Simulation summary

- titanium tungsten phosphide (TiW₃P₄) [Pm, No. 6]: DFT-r2SCAN real permittivity ε′ at 633 nm 3.3, imaginary part of the dielectric function at 633 nm 24
- MgTi2FeIr2Ga2 [P-4m2]: DFT-r2SCAN calculated electronic band gap Eg with SOC included 0.00 eV
- silver cobalt scandium fluoride (AgCoScF₆) [P-31c, No. 163]: r²SCAN+U shifted to the HSE06 gap energy at which direct absorption first reaches 1 per micrometre 5.03 eV, calculated blueshift of the absorption onset from the bandgap 0.41 eV, energy at which direct absorption first reaches 10 per micrometre 6.14 eV, optical absorption coefficient for vertical transitions at a wavelength of 589 nm 0.00 per μm, ideal PCE at 0.5 μm absorber thickness (direct transitions only) 0.0 %
- magnesium gold germanide (Mg₆Au₅Ge) [Cmmm, No. 65]: DFT-r2SCAN interband imaginary permittivity ε″ at 0.5 eV 138, interband imaginary permittivity ε″ at 0.75 eV 83, interband imaginary permittivity ε″ at 1 eV 52, interband imaginary permittivity ε″ at 1.25 eV 40, interband imaginary permittivity ε″ at 1.5 eV 27, interband imaginary permittivity ε″ at 2 eV 12